DFT results

Sn2ScSrSi2 in Amm2, No. 38, -1.5% biaxial strain in the (001) plane, other dimensions held
functional: DFT-LDA
remark: doubtful
energy relative to the unstrained cell: 4.830 meV/atom